First-principles data

Crystal	Symmetry	Case	Functional	Remark	Result	experimental value
orthorhombic CaCu₂O₃	#59	Sb_Ca, 1/8 substitution	r2SCAN+SOC	-	mean density of states in a window of roughly ±0.4 eV centred on EF 0.298 states/eV per atom	-
orthorhombic Fe₂Rh₂Pt₅	#69	(010) facet, film 11.4 angstroms in thickness	r²SCAN	-	specific surface energy 1.97 J m-2	-
orthorhombic MgZnSnO₄	#74	neutral Mg_Sn, supercell size: 28 atoms, reference: pure elements	GGA-PBEsol	doubtful	ΔEf 1.24 eV	-
hexagonal IrZnGa	#189	-	r²SCAN	-	mean density of states in a window of roughly ±0.2 eV centred on EF 0.344 states/eV per atom	-
monoclinic Ca₄AgPd₃Zn₂	#5	-	r2SCAN+SOC	doubtful: it includes the strain energy of another functional's geometry	mixing energy relative to Ca₂Pd₂Zn and Ca₂Ag₂Zn in the Immm structure 2.737 meV/atom	-
cubic MgLaCuGa	#216	neutral V_Ga, 32 atoms per supercell	optPBE-vdW	-	mean density of states in a window of roughly ±0.4 eV centred on EF 0.496 states/eV per atom	-
cubic UGe₃	#221	(111) facet, film 9.6 angstroms in thickness	PBEsol+SOC	-	specific surface energy 1.36 J m-2	-
tetragonal Ag₂MnSiS₄	#121	-	r²SCAN	-	E_form -0.65 eV per atom	-
orthorhombic Mg₄Hf₂Zr₂Cu₃AgIn₄	#35	-	PET-OMAD-S (machine-learned potential)	-	B0 87 GPa	-
hexagonal Mo₃Ru₂Ni	#187	(11-20) facet, film 4.1 angstroms in thickness	HSE	doubtful: it includes the strain energy of another functional's geometry	specific surface energy 2.66 J m-2	-
rhombohedral Pt₂Te₃	#167	neutral Teᵢ, Te-rich case, periodic cell with 30 atoms	r²SCAN	-	ΔEf 2.51 eV	-
W2RuNi	P4/mmm	-	HSE	-	mean density of states in a window of roughly ±0.4 eV centred on EF 0.425 states/eV per atom	-
monoclinic TaW₈Mo₃	#12	neutral Ta_Mo (next to 2 Mo and 6 W), supercell size: 36 atoms, reference: pure elements	GGA-PBEsol	-	ΔEf -0.42 eV	-
trigonal SrMgAu₂Ga₂	#164	(10-10) facet, film 7.7 angstroms in thickness	r²SCAN	doubtful	mean density of states in a window of roughly ±0.2 eV centred on EF 0.537 states/eV per atom	-
L12 Fe₃Pt	#221	-	N12	-	theoretical electronic band gap 0.00 eV	-
hexagonal Lu₂O₂Se (lutetium oxyselenide)	#194	neutral Luᵢ, 30 atoms per supercell	SOGGA	doubtful: the moment doesn't fit the electron count, so bands are partly filled on this k-mesh	net magnetic moment of the simulation cell (spin only) 0.626 μB; maximum local spin moment 0.037 μB	-
tetragonal Sc₅Pd₄Au	#123	(101) facet, film 12.8 angstroms in thickness	HSE12	-	mean density of states in a window of roughly ±0.2 eV centred on EF 0.453 states/eV per atom	-
orthorhombic Sr₂CaMoN₄	#31	neutral Ca_Sr, supercell size: 32 atoms, reference: pure elements	PET-OMat-S (machine-learned potential)	-	ΔEf -0.33 eV	-
monoclinic RuOsTe₄	#10	Sb_Os, 1/4 substitution	r²SCAN	-	theoretical gap between the highest occupied and lowest unoccupied levels 0.000 eV	-
cubic Ba₂Sr₆Au	#225	neutral Baᵢ, 36 atoms per supercell	r²SCAN	-	mean density of states in a window of roughly ±0.4 eV centred on EF 1.159 states/eV per atom	-
monoclinic CaH₂O₂	#14	neutral V_H (site 2 of 2), 40 atoms per supercell	GGA-PBEsol	-	theoretical gap between the highest occupied and lowest unoccupied levels 0.390 eV	-
cadmium tin phosphide chalcopyrite	-	Hg_Cd, 1/8 substitution	HSE	-	theoretical maximum bandgap in the neighbourhood of the Fermi energy 1.055 eV; theoretical gap between the highest occupied and lowest unoccupied levels 1.055 eV	undoped CdSnP2 (chalcopyrite, I-42d): band gap = 1.17 eV (direct, lowest interband transition A)
tetragonal BaPtIn₃	#129	(100) facet, film 4.8 angstroms in thickness	vdW-DF3-opt1	doubtful: it includes the strain energy of another functional's geometry	specific surface energy 0.76 J m-2	-
tetragonal Co₂CuAl₃	#123	Mn_Cu, 1/4 substitution	HSE12s	-	mean density of states in a window of roughly ±0.4 eV centred on EF 0.183 states/eV per atom	-
monoclinic Hf₂TiCrC₄	#12	(010) facet, film 6.3 angstroms in thickness	HSE12s	-	magnetic moment per atom 0.20 μB per atom	-
trigonal Hf₆NO	#163	P_N, 1/4 substitution	HSE	-	mean density of states in a window of roughly ±0.4 eV centred on EF 0.382 states/eV per atom	-
cubic CuSnSb	#216	-	HSE	-	theoretical gap between the highest occupied and lowest unoccupied levels 0.088 eV	-
chalcopyrite magnesium germanium phosphide	-	Pt_Ge, 1/8 substitution	r²SCAN	-	theoretical maximum bandgap in the neighbourhood of the Fermi energy 0.830 eV; theoretical gap between the highest occupied and lowest unoccupied levels 0.000 eV	undoped MgGeP2 (sphalerite, F-43m): band gap = 2.0 eV
rhombohedral ZnMn₂SnO₆	#146	neutral V_Mn (site 1 of 2), 40 atoms per supercell	HSE	doubtful	theoretical maximum bandgap in the neighbourhood of the Fermi energy 0.426 eV	-
Ti4AuZnC2	P-6m2	(11-20) surface, 6.1 Å film	r2SCAN+SOC	-	mean density of states in a window of roughly ±0.2 eV centred on EF 0.650 states/eV per atom	-
CaRh2	Fd-3m	neutral Rh vacancy, 24-atom cell	r²SCAN	-	mean outward relaxation of the nearest neighbours around the defect 0.041 angstrom; max. displacement of host atoms 0.078 angstrom	-
orthorhombic Sr₂CdAs₂	#36	(100) facet, film 6.6 angstroms in thickness	r²SCAN	-	specific surface energy 0.95 J m-2	-